Calculated properties

r2SCAN+rVV10 predicts that the Bi<sub>2</sub>GaIn (110) surface (space group I-42d, No. 122) (d<sub>slab</sub> = 9.2 Å) has an ionization potential of 4.28 eV.

optPBE-vdW predicts that a sheet of Cu2MoSe4 (space group P-42m) (1 layer) has an ionization potential of 5.38 eV.

DFT (r2SCAN) predicts that the AlInTe<sub>3</sub> (010) surface (space group P2<sub>1</sub>/c, No. 14) (d<sub>slab</sub> = 8.1 Å) has an ionization potential of 5.70 eV.

TASK gives the AgNaC<sub>2</sub> (110) surface (space group P4/mmm, No. 123) (d<sub>slab</sub> = 15.8 Å) an ionization potential of 5.38 eV.

TPSS predicts that the Si<sub>2</sub>GeSn (100) surface (space group Ama2, No. 40) (12.1-Å-thick slab passivated with hydrogen) has an ionization potential of 4.43 eV.

r2SCAN+D3(BJ)-ATM predicts that the ZnHg<sub>2</sub>Cd<sub>2</sub>Te<sub>5</sub> (100) surface (space group I-4m2, No. 119) (d<sub>slab</sub> = 9.1 Å) has an ionization potential of 5.27 eV.

DFT-LDA predicts that the (101) surface of Rb2TiCl4Br2 (space group I4/mmm) (11.7 Å film) has an ionization potential of 6.57 eV.

HSE12s predicts that the (100) surface of Mg2Cd3S5 (space group I-4m2) (6.1 Å film) has an ionization potential of 6.55 eV.

BLYP gives the (001) surface of RbO4I (space group I41/a) (6.5 Å film) an ionization potential of 7.50 eV.

TPSS predicts that the AgRbH<sub>2</sub>Br<sub>4</sub> (010) surface (space group I222, No. 23) (d<sub>slab</sub> = 12.1 Å) has an ionization potential of 5.96 eV.

DFT-LDA predicts that the (001) facet of strontium selenate (SrSeO<sub>4</sub>) (space group I4<sub>1</sub>/a, No. 88) (d<sub>slab</sub> = 9.1 Å) has an ionization potential of 7.41 eV.

PBEsol+D3(BJ) predicts that a nanosheet of Sn<sub>2</sub>MgO<sub>3</sub> (space group Pmmn, No. 59) (N = 2 layers) has an ionization potential of 4.27 eV.

DFT (PBEsol) gives the HgGeSe (100) surface (space group P2<sub>1</sub>/m, No. 11) (d<sub>slab</sub> = 7.9 Å) an ionization potential of 4.63 eV.

DFT-LDA gives the (010) surface of ZrTiTe3 (space group P21/m) (7.6 Å film) an ionization potential of 4.76 eV.

TM predicts that a nanosheet of Sn<sub>2</sub>ZrSe<sub>6</sub> has an ionization potential of 6.21 eV.

r2SCAN+D3(BJ)-ATM gives the AuLiH<sub>2</sub> (11-20) surface (space group R-3m, No. 166) (d<sub>slab</sub> = 14.1 Å) an ionization potential of 4.83 eV.

DFT (PBEsol) gives the SiSn (001) surface (space group P4<sub>3</sub>22, No. 95) (5.9-Å-thick slab passivated with hydrogen) an ionization potential of 5.19 eV.

DFT (PBEsol) gives the (010) surface of LiCdInSe3 (space group Cm) (4.2 Å film) an ionization potential of 6.01 eV.

DFT (PBEsol) predicts that the InYSe<sub>3</sub> (100) surface (space group P2<sub>1</sub>/m, No. 11) (d<sub>slab</sub> = 13.9 Å) has an ionization potential of 5.55 eV.

DFT-LDA predicts that a sheet of CoSeBr (space group C2/m) (2 layers) has an ionization potential of 5.19 eV.

optB88-vdW gives the HgPdCs<sub>2</sub>Cl<sub>6</sub> (100) surface (space group I4/mmm, No. 139) (d<sub>slab</sub> = 7.4 Å) an ionization potential of 5.99 eV.

DFT (PBEsol) gives the Pb<sub>2</sub>SSe (110) surface (space group I4<sub>1</sub>/amd, No. 141) (d<sub>slab</sub> = 8.5 Å) an ionization potential of 4.67 eV.

hybrid DFT (HSE06) predicts that the YbCs<sub>2</sub>Cl<sub>4</sub> (100) surface (space group I4/mmm, No. 139) (d<sub>slab</sub> = 5.3 Å) (remark: doubtful) has an ionization potential of 3.93 eV.

HSEsol gives the NbRbFr<sub>2</sub>Te<sub>4</sub> (100) surface (space group I-42m, No. 121) (d<sub>slab</sub> = 13.8 Å) (remark: doubtful: the cells may differ in a second way, such as a distortion that only some of them made, so their differences needn't come from the stated change) an ionization potential of 5.25 eV.